Within r2SCAN-D4//ωB97X-D3(BJ), gas-phase protolytic ligand exchange between Ti(CH<sub>3</sub>)Cl<sub>3</sub> and (CH<sub>3</sub>)<sub>3</sub>CNH<sub>2</sub> forming Ti((CH<sub>3</sub>)<sub>3</sub>CNH)Cl<sub>3</sub> and CH<sub>4</sub> (remark: the same calculation in ωB97M-V missed its lab check on activation energies) is found to have a singlet TS enthalpy relative to isolated reactants (T = 298 K) of 47.7 kJ mol⁻¹.
A C atom (bonded to 3 H and C; one of 8 alike) of intact adsorbed Hf(OiPr)4 on hydroxylated monoclinic HfO<sub>2</sub>(-111) surface (2.3 terminal OH/nm², 2.3 bridging OH/nm²) (surface coverage 0.57 nm⁻²) was studied in r2SCAN ΔSCF on r2SCAN+rVV10 geometries (remark: not checked against measurements), where its core-level C 1s binding-energy shift (relative to C bonded to 3 H and C in gaseous Hf(OiPr)4) equals -0.65 eV, its initial-state part of the C 1s shift (relative to C bonded to 3 H and C in gaseous Hf(OiPr)4) equals 0.39 eV and its final-state (screening) part of the C 1s shift (relative to C bonded to 3 H and C in gaseous Hf(OiPr)4) equals -1.04 eV.
Within rev-vdW-DF2, the N adatom on Cu(100) (weakest-bound of 3 N_ads per cell (5.1 nm⁻²), lowest-energy site, the rest coadsorbed) (remark: metastable, as a structure with two adatoms bonded lies lower) is found to have a perpendicular height of nitrogen measured from the outermost atoms of the clean surface of 0.52 Å, a nearest-neighbor N–Cu distance of 1.81 Å, a minimum separation between this N and the remaining N adatoms of 3.61 Å and a QTAIM charge of N of -1.07 e.
Within r²SCAN, an O atom (bonded to 3 In and 1 Zn; 3.27 Å from the defect) at interstitial H (charge +1; as a hydroxyl; nearest metals In at 2.7 Å, In at 2.8 Å, Zn at 2.8 Å, In at 2.9 Å and In at 3.1 Å) in amorphous In-Zn oxide (In:Zn = 2:1) (remark: such values missed their lab check; a learned potential made the glass) is found to have a nuclear quadrupole coupling constant C_Q of ¹⁷O of -0.79 MHz and an EFG asymmetry parameter η of 0.18.
The V<sub>Al</sub>–Ca<sub>Al</sub> pair in α-Al<sub>2</sub>O<sub>3</sub> (charge -3, spin 1/2, about C1 symmetry, nucleus: Al with 6 O at 1.83 to 1.98 Å, 1.83 Å from the atom with the most spin) was studied in r2SCAN on HSE06 geometries, where its ²⁷Al quadrupolar coupling constant equals -5.11 MHz and its spin-up minus spin-down electron count in the atom's Voronoi cell equals -0.006 electrons.
Within r2SCAN on PBEsol geometries, randomly placed Ag atoms on Ti sites in orthorhombic TiSi<sub>2</sub> (Fddd) (concentration 19% on the titanium sublattice, 6.2 per 100 sites overall) is found to have an approximate percentage of the projected density of states at E<sub>F</sub> on Ti atoms of 71 %, an approximate percentage of the projected density of states at E<sub>F</sub> on Si atoms of 23 % and an approximate percentage of the projected density of states at E<sub>F</sub> on Ag atoms of 6 %.
monolayer MgCl<sub>2</sub> on monolayer GaS in antiparallel AbbA AcB stacking (atomic planes listed from the bottom, A/B/C for anions, layers strained to share one in-plane unit cell) was studied in LDA (remark: not checked against measurements), where its total energy relative to the AbbA BaC-stacked bilayer equals 40.05 meV per unit cell, its vertical distance between the nearest atomic planes of adjacent layers equals 3.643 Å and its electrostatic potential difference (vacuum above minus vacuum below) equals 38.4 mV.
Within rev-vdW-DF2, an ordered monolayer of the thiol C10H5F17S (R-SH → RS* + H*, R = 1H,1H,2H,2H-perfluorodecyl, H* on a surface anion) on rutile TiO<sub>2</sub>, clean (110) surface (remark: not checked against measurements; sensitive to the slab's thickness; a small difference, which magnifies errors) is found to have a ΔE<sub>rxn</sub> per additional molecule for a coverage change from 2.09 to 2.61 nm⁻² (exothermic if negative) of -1.1 eV.
the reaction Zr(CH3O)(MeCp)2(CH2)* → Zr(CH3O)(MeCp)2* + CH2* on Si-terminated ZrSi2(021) (axes c < a < b) was studied in r2SCAN+rVV10//rev-vdW-DF2 (remark: this method puts whole depositions too far uphill), where its reaction energy at infinite separation of the adsorbed species equals -0.04 eV.
Li on Al's site next to O on N's site in wurtzite AlN (P63mc) (charge 0, spin 1/2, about Cs symmetry, nucleus: Al with 4 N at 1.87 to 1.89 Å, 1.89 Å from the atom with the most spin) was studied in HSE06, where its ²⁷Al quadrupolar coupling constant equals 3.78 MHz, its EFG asymmetry parameter η equals 0.16, its spin-up minus spin-down electron count in the atom's Voronoi cell equals 0.000 electrons, its local s-channel spin population (PAW-sphere projection) equals -0.003 electrons, its local p-channel spin population (PAW-sphere projection) equals -0.005 electrons and its d contribution to the site's PAW-sphere spin magnetisation equals 0.005 electrons.
Within harmonic transition-state theory on r2SCAN+rVV10//rev-vdW-DF2, the elementary step Mo((CH<sub>3</sub>)<sub>3</sub>CN)2(N(CH<sub>3</sub>)<sub>2</sub>)2(ads) → Mo(CH<sub>3</sub>C(CH<sub>2</sub>)(CH<sub>3</sub>)N)((CH<sub>3</sub>)<sub>3</sub>CN)(N(CH<sub>3</sub>)<sub>2</sub>)2(ads) + H(ads) on CO-precovered Mo(110) (4.6 CO nm⁻²) (supercell area of 1.75 nm²) (remark: the same calculation in rev-vdW-DF2 missed its lab check on clean surfaces' barriers; any barrier to entering the layer is left out; may be too fast, as any rise to the separated fragments isn't counted) is found to have a log10 γ (reaction probability per gas-phase collision with the surface, no blocking by the layer, 300 °C) of 0.0.
Ca on Al's site in In3AlAs4 (P-43m) (an ordered alloy) was studied in DD-RSH-CAM (remark: a further charge may be stable; this method missed its lab check), where its maximum stable charge state, q<sub>max</sub> equals 0.00 e and its lowest stable defect charge state equals -1 e.
α-cristobalite SiO<sub>2</sub>(101) in reconstructed form, with surface NH<sub>2</sub>, after adsorption of 0.6 HCl per nm² (1.63 nm² supercell) was studied in r2SCAN+rVV10 (remark: the surface is metastable, as it has a lower form), where its mean net atomic charge (Bader) of added H with 1 N neighbors equals 0.43 e and its d_H-N (avg.), added H bound to 1 N equals 1.017 Å.
gaseous Cr(CO)5(SMe2) (name: pentacarbonyl(dimethyl sulfide)chromium) was studied in PBE0-D3(BJ)//ωB97X-D3(BJ) (remark: not checked against measurements; the double hybrid and the other functionals disagree), where its vertical ionization energy equals 7.51 eV and its AIE equals 7.26 eV.
The etch step (*N)2TiF2 + HF(g) + H2O(g) → (*N)TiF3 + *NH + H2O(g) (HF breaking the Ti-N back bond, with H2O as the proton's relay; once the site has reacted with 1 HF; Ti in place of the reacting Si atom; the site also has a dative bond to *NH2) on β-Si<sub>3</sub>N<sub>4</sub>(0001) terminated with 6.0 NH<sub>2</sub>/nm² and 6.0 NH/nm² (1.50 nm² supercell) was studied in transition-state theory on rev-vdW-DF2//r2SCAN+rVV10 (remark: r2SCAN+rVV10 missed its lab check on barriers), where its log10(k/s⁻¹) from the adsorbed state at 25 °C equals -2.1, its log10(k/s⁻¹) from the adsorbed state at 250 °C equals 3.7 and its log10(k/s⁻¹) from the adsorbed state at 600 °C equals 6.8.
adsorbed CH<sub>3</sub>C(O)CHC(CH<sub>2</sub>)O → adsorbed CH<sub>3</sub>CCHC(CH<sub>2</sub>)O + adsorbed O on η2-CuAl(001) with Al/Cu termination, lattice axes labelled so that b < c < a was studied in harmonic transition-state theory on optB88-vdW//rev-vdW-DF2 (remark: the same calculation in rev-vdW-DF2 missed its lab check on barriers), where its log10 of the rate constant of the forward reaction in s⁻¹ at 200 °C equals -1.3, its log10 of the rate constant of the forward reaction in s⁻¹ at 300 °C equals 1.0, its log10 of the rate constant of the forward reaction in s⁻¹ at 400 °C equals 2.6 and its log10 of the reverse rate constant in s⁻¹ at 300 °C, per site at unit coverages equals -2.1.
Within r2SCAN+rVV10, the etch step (*Si)SiF3 + Br(g) → *Si• + SiBrF3(g) (Br• breaking the last Si-Si back bond; once the site has reacted with 2 F2) on dimer-reconstructed Si(100)-(2×1) surface with each dimer atom capped by one F (1.18 nm² supercell) (remark: not checked against measurements; its electronic state is in doubt; without the halogen atom's spin-orbit coupling) is found to have a ΔE from separated reactants to adsorbed products, prior to desorption of -2.19 eV.
The reaction Ga-O + HCl → Ga-Cl + H-O of one molecule with one Ga-O bond in Ga<sub>2</sub>O<sub>3</sub> in non-crystalline form (avg. over 3 typical bond sites) was studied in rev-vdW-DF2 on r2SCAN+rVV10 geometries (remark: the same calculation in r2SCAN+rVV10 missed its lab check on reaction energies; a learned potential made the glass; the search is unsure in glasses with a metal; at some sites the attacked bond doesn't fully break; at some sites it includes a lasting rearrangement of the glass), where its ΔE<sub>rxn</sub> (vs. free molecule + empty glass, negative = favourable) equals 0.89 eV.
near-interface regular Si-Si bond in Si<sub>4</sub>O<sub>5</sub>N<sub>2</sub> on Si(001) (1.0 Å into the Si from interface 1, total charge 0, reaction: Si-Si + H2S → Si-SH + H-Si) was studied in RPBE + transition-state theory with a kT/h prefactor (remark: one path at one site in one model; not checked against measurements), where its log10(k<sub>f</sub>/s⁻¹) with zero-point energy correction at 125 °C equals -10.0, its log10(k<sub>f</sub>/s⁻¹) with zero-point energy correction at 400 °C equals -0.4, its log10 of the ZPE-corrected reverse rate constant in s⁻¹ at 125 °C equals 1.7 and its log10 of the ZPE-corrected reverse rate constant in s⁻¹ at 400 °C equals 6.5.
Within PBEsol, perovskite SrZrO3 with 1 Bi for Sr and 1 Na for Sr in 8 formula units (lowest arrangement found, stress-free, space group P1, pseudocubic axes a ≤ b ≤ c) (remark: the same calculation in r2SCAN+rVV10 missed its lab check; functionals give different space groups; the cell is polar, so this may be a frozen ferroelectric's response) is found to have a frequency of the a-polarised soft phonon of 42 cm^-1, a soft-mode frequency (E ∥ b) of 51 cm^-1, a soft-mode frequency along the c axis of 42 cm^-1, a soft-mode dielectric strength normalised to the sum over all polar phonons (E ∥ a) of 0.14, a fractional soft-mode contribution to ε<sub>ion</sub> along b of 0.16 and a ratio of the soft-mode dielectric strength to the ionic permittivity along c of 0.33.
Within r2SCAN with HSE06 band edges + a polaron self-interaction correction, Sc<sub>In</sub> in monoclinic ordered In<sub>0.125</sub>Al<sub>0.875</sub>N (Cm) (ordered alloy) (remark: less sure for a partly filled d or f shell; a charge may not be stable; the host's gap may be too narrow) is found to have a (+1/0) defect level above the top of the valence band of 0.09 eV and a (+1/0) defect level below the bottom of the conduction band of 4.44 eV.
Within HSE06 on r2SCAN+rVV10 geometries, polar orthorhombic (Pca21) Hf0.5Zr0.5O2 with Sr on 3.12% of the cation sites and compensating vacancies on 1.56% of the O sites ((111) film at -1% biaxial strain, one quasi-random Zr16Hf15SrO63 cell, lowest unconstrained path found for polarization reversal in 32 formula units) is found to have a calculated bandgap (at the transition state) of 5.24 eV.
Within r2SCAN+rVV10, the Rh monomer at an A step (square microfacet) on Hf(0001) (remark: the slab's magnetism may be an artefact) is found to have an E(step foot) − E(terrace) of -0.902 eV.
aqueous HF<sub>2</sub>⁻ attack on the Si-H bond of Si(SiH<sub>3</sub>)F<sub>2</sub>-H, a cluster model of silicon, in the presence of NH<sub>4</sub>⁺ (extra explicit H2O: 3, etchant: 1 mol/L, preassociated, mechanism: associative) was studied in ωB97M-V/SMD//B3LYP-D4 (remark: this method missed its lab check), where its electronic energy change on forming the reactant complex from the isolated reactants equals -35.3 kJ mol⁻¹, its electronic energy of intermediate 1 (adduct) referenced to the infinitely separated reactants equals -61.1 kJ mol⁻¹, its electronic energy of transition state 2 with respect to the isolated reactants, Si-F formation and H transfer equals -38.7 kJ mol⁻¹, its ΔE<sub>el</sub>(separated reactants → adduct IM2) equals -47.0 kJ mol⁻¹, its electronic energy of the third transition state relative to the separated reactants (Si-H breaks and H transfer) equals -25.3 kJ/mol and its electronic energy change from the isolated reactants to the product complex equals -153.4 kJ mol⁻¹.